Q: What does DFT-r2SCAN give for LaY2Mg3Rh2Pt in Amm2?
A: The stiffness matrix element C11 is 113 GPa, the stiffness matrix element C12 is 67.3 GPa, the stiffness matrix element C13 is 72.2 GPa, the stiffness matrix element C22 is 117 GPa, the stiffness matrix element C23 is 59.5 GPa and the stiffness matrix element C33 is 109 GPa.